Simulation summary

amorphous TiO2, reaction Ti-O + H2S → Ti-SH + H-O of one molecule with one Ti-O bond, at one 1.94 Å bond picked as typical, with the attacked Ti bonded to 6 O, and the leaving O to 3 Ti at angles of 113° and 134° to the bond, before the molecule comes / r2SCAN+rVV10 (remark: a learned potential made the glass) / q_Bader(attacked Ti): 2.32 e / atoms-in-molecules (AIM) net charge of the leaving oxygen: -1.14 e
a-SrTiO3, reaction Ti-O + H2 → Ti-H + H-O of one molecule with one Ti-O bond, at one 1.79 Å bond picked for a low transition state, with the attacked Ti bonded to 5 O, and the leaving O to 1 Ti and 3 Sr at angles of 108°, 119° and 131° to the bond, at the transition state / r2SCAN+rVV10 (remark: a learned potential made the glass; other bonds change too; reducing the cations instead may be far more favourable; the attacked bond doesn't fully break) / q_Bader(attacked Ti): 2.20 e / atoms-in-molecules (AIM) net charge of the leaving oxygen: -1.29 e / QTAIM charge of the molecule's attacking H atom: -0.42 e / partial charge (Bader) on the transferred H: 0.34 e